First-principles data

At the diffusion Monte Carlo on cohesion (with LDA's fixed nodes, against r²SCAN) level, CaSi2B2O8 (P-1, #2) shows a correction by diffusion Monte Carlo to the cohesive energy of -0.01 eV per atom. At the diffusion Monte Carlo on cohesion (with LDA's fixed nodes, against r²SCAN) level, T2-MgAl2C2 shows a correction by diffusion Monte Carlo to the cohesive energy of -0.08 eV per atom.